First-principles data

## BaV2F6 (P-31m)
r2SCAN+U results
V quadrupolar coupling constant C_Q (absolute value): 0.527 MHz
highest-frequency V NQR line: 0.113 MHz
F-site V_zz: -4.18 ×10²¹ V/m²
η of the EFG at F: 0.48

## Sc9HfIn2 (P4/mmm)
r2SCAN meta-GGA results
slope of ln(magnetic moment) vs. ln(volume): 0.88
bulk modulus: 64.9 GPa

## Sr3MgTa2O9 (P-3m1)
HSE06 hybrid DFT results
calculated electronic band gap: 4.87 eV

## Zr5Ga2Sn2 (Cmce)
r2SCAN meta-GGA results
electronic density of states N(E_F) with SO coupling: 0.70 per eV per atom

## Sc9Te2 (Cmc21)
r2SCAN meta-GGA results
average Bader volume of Sc: 20.8 Å³
average Bader volume of Te: 37.1 Å³

## MgCu3 (Pm-3m)
r2SCAN meta-GGA results
absorptive part of the interband relative permittivity at 0.5 eV: 22
absorptive part of the interband relative permittivity at 0.75 eV: 6.3
absorptive part of the interband relative permittivity at 1 eV: 3.2
absorptive part of the interband relative permittivity at 1.25 eV: 2.1
absorptive part of the interband relative permittivity at 1.5 eV: 1.7
absorptive part of the interband relative permittivity at 2 eV: 2.5

## Mg2Pt3In (Cmmm)
r2SCAN meta-GGA results
CIELAB lightness L*: 78
a* (CIELAB colour): 4
colour coordinate b*: 0.00
colour coordinate C* (CIELAB): 4

## CsRb3Cd2Ge2 (Pm)
r2SCAN shifted to the HSE06 gap results
calculated onset–gap separation (E_onset − E_gap): 0.25 eV
direct-transition absorption onset at α = 10 × 10⁴ cm⁻¹: 1.66 eV
α_direct at λ = 589 nm: 38 per μm
η_max of an ideal 0.5 μm thick solar cell (direct transitions only): 14.5 %

## C12H28BrN (I-4)
r2SCAN+rVV10 results
ΔE(VB1–VB2): 0.00 eV

## MgAlGe (Pnma)
r2SCAN meta-GGA results
elastic modulus c11: 101 GPa
elastic modulus c12: 41.0 GPa
elastic modulus c13: 53.5 GPa
elastic modulus c22: 110 GPa
elastic modulus c23: 51.9 GPa
elastic modulus c33: 95.5 GPa

## Sr3BiRhO6 (R-3c)
r2SCAN meta-GGA results
bismuth 6s occupation number per atom: 1.8
DOS-weighted average of E − E_VBM over occupied Bi 6s states: -9.31 eV
bismuth 6p occupation number per atom: 1.5
DOS-weighted average of E − E_VBM over occupied Bi 6p states: -4.46 eV
rhodium 4d occupation number per atom: 7.3
DOS-weighted average of E − E_VBM over occupied Rh 4d states: -2.69 eV

## Mg3TaPt12 (P4/mmm)
r2SCAN meta-GGA results
calculated band-gap energy (incl. SOC): 0.00 eV

## BaGe(AsO4)2 (C2/m)
r2SCAN shifted to the HSE06 gap results
RI at 589 nm (along a): 1.75
n_b(589 nm): 1.75
index of refraction at 589 nm for light polarized perpendicular to the ab-plane: 1.80

## Rb2Pu2F7 (Cmmm)
r2SCAN meta-GGA results
net spin moment: 1.00 Bohr magnetons per atom

## AgIr2S4 (Fd-3m)
r2SCAN meta-GGA results
remark: metallic, and in good metals electrons carry most of the heat
ratio of bulk modulus to shear modulus: 3.72
longitudinal acoustic velocity: 4.43 km/s
v_t: 1.97 km/s
average elastic wave velocity v_m: 2.23 km/s
Debye characteristic temperature: 250 K
κ_min: 0.67 W m⁻¹ K⁻¹

## Rb3UNp3Se8 (R-3m)
r2SCAN+rVV10 shifted to the HSE06 gap results
calculated onset–gap separation (E_onset − E_gap): 0.11 eV
direct-transition absorption onset at α = 10 × 10⁴ cm⁻¹: 2.16 eV
α_direct at λ = 589 nm: 6.7 per μm
η_max of an ideal 0.5 μm thick solar cell (direct transitions only): 23.5 %

## K3NO4 (Pnma)
r2SCAN meta-GGA results
N-site V_zz: 0.176 ×10²¹ V/m²
η of the EFG at N: 0.87
N quadrupolar coupling constant C_Q (absolute value): 0.087 MHz
highest-frequency N NQR line: 0.084 MHz

## Co2ThPaO8 (I-4m2)
HSE06 hybrid DFT results
highest Co on-site moment magnitude within atom-centered spheres: 3.09 Bohr magnetons
highest O on-site moment magnitude within atom-centered spheres: 0.34 Bohr magnetons

## Sc4AgAu2Zn (R-3m)
r2SCAN meta-GGA results
plasma frequency: 4.19 eV
Fermi-surface rms average of v_F: 4.61 ×10⁵ m/s
ρ_0 × λ: 13.6 ×10⁻¹⁶ Ω m²
lowest Drude plasma frequency: 4.04 eV
Drude plasma energy (maximum over directions): 4.26 eV
figure of merit ρλ along the optimal transport axis: 13.2 ×10⁻¹⁶ Ω m²

## Sr2Ir5B4 (Fmmm)
r2SCAN meta-GGA results
atomic volume: 14.4 Å3/atom

## Sr(NH2)2 (P21/c)
r2SCAN meta-GGA results
electron effective mass for density of states calculations: 0.47 m₀
300 K effective density of conduction-band states N_C: 8e+18 cm⁻³
energy separation between the two lowest conduction bands: 2.28 eV
hole effective mass: 1.5 m₀
effective hole mass for density of states calculations: 5.2 m₀
N_V (300 K): 3e+20 cm⁻³

## V6RuIr (Amm2)
r2SCAN meta-GGA results
400–700 nm absorption cross section per volume of a sphere in water in the small-particle limit: 9.0 μm²/μm³
700–1350 nm absorption cross section per volume of a sphere in water in the small-particle limit: 3.0 μm²/μm³

## InSbSe (Pm)
r2SCAN+rVV10 results
elastic modulus c44: 8.3 GPa
elastic modulus c55: 4.5 GPa
elastic modulus c66: 16.8 GPa
elastic modulus c15: 2.1 GPa
elastic modulus c25: -2.9 GPa
elastic modulus c35: -0.6 GPa

## Y2FeSbO7 (Imma)
r2SCAN+U results
electron effective mass for density of states calculations: 3.4 m₀
300 K effective density of conduction-band states N_C: 1.5e+20 cm⁻³
energy distance to the next-lowest conduction band with the same spin orientation: 0.25 eV
hole effective mass: 2.8 m₀
effective hole mass for density of states calculations: 5.5 m₀
N_V (300 K): 3.3e+20 cm⁻³